First-principles data

ordered Cd₀.₅Zn₀.₅Te [P3m1] by PET-MAD-S 1.6 (machine-learned potential) => volume per atom 31.8 Å^3/atom